Simulation summary

When a freestanding sheet of Sc2Ge2Se5 (both in-plane lattice constants changed by +1%) is calculated with r²SCAN+rVV10, the ionisation energy is 5.89 eV.